DFT results

We ran r2SCAN on Er10Mn13C18 [I-43m, no. 217] and found that its erbium 5d density of states at the Fermi energy per eV per erbium atom is 0.10, its manganese 3d density of states at the Fermi energy per eV per manganese atom is 0.26 and its carbon 2p density of states at the Fermi energy per eV per carbon atom is 0.055.

We ran r2SCAN on HfNiAl4 [Cmcm, no. 63] and found that its real dielectric function ε1(633 nm) is 4.6 and its ε2 at 633 nm is 31.

When Ag2Br4Cl [C2/m] is calculated with r2SCAN+rVV10, the principal component of the electric field gradient at the chlorine site is 17.3 ×10²¹ V/m², the asymmetry parameter η of the Cl EFG tensor is 0.09, the absolute value of eQV_zz/h at the chlorine nucleus is 34.2 MHz and the position of the highest-frequency peak in the chlorine NQR spectrum is 17.1 MHz.

We ran r2SCAN on Li2AgZnF6 [P1, no. 1] and found that its average volume per atom is 11.3 Å3/atom.

When Nb2Ru3Ir3 [Pmmm] is calculated with r2SCAN, the plasma frequency is 6.15 eV, the r.m.s. Fermi speed is 5.07 ×10⁵ m/s, the ρλ is 7.37 ×10⁻¹⁶ Ω m², the smallest principal plasma frequency is 5.45 eV, the largest principal value of ωp is 6.50 eV and the ρ0λ along the best axis is 6.60 ×10⁻¹⁶ Ω m².

We ran r2SCAN+U on manganese(II) selenite (MnSeO3) [P21/c, no. 14] and found that its hole effective mass at 9° from [101] is 4.3 m₀, its hole mass along the b-axis is 9.3 m₀ and its hole effective mass at 9° from [10−1] is 10 m₀.

When Au3ZnSb2 [I4/mmm, no. 139] is calculated with r2SCAN, the width of the hyperbolic frequency range is 0.00 eV and the mean imaginary part of the interband dielectric function from 800 to 2500 nm is 42.

We ran r2SCAN on Ag6V2O5(AsO4)2 [C2/c, no. 15] and found that its ΔEf is -1.28 eV per atom.